DFT results

formula & system & functional & remark & E_t − E_v (0/-1), In0.5Ga0.5As [eV] & trap level (0/-1) below E_C of In0.5Ga0.5As [eV] & E_t − E_v (0/-1), a-Al2O3 [eV] & E_C − E_t (0/-1, a-Al2O3) [eV] & E_t − E_v (-1/-2), In0.5Ga0.5As [eV] & trap level (-1/-2) below E_C of In0.5Ga0.5As [eV] \\
\hline
an In vacancy near the interface of Al2O3 on In0.5Ga0.5As(110) & 7.0 Å into the In0.5Ga0.5As from interface 2, the lower (110) face of In0.5Ga0.5As against Al2O3, at a site bonded to 4 As & HSE06 & one site in one model; a metastable level; this method missed its lab check & 0.27 & 0.25 & 3.62 & 1.82 & 0.42 & 0.10 \\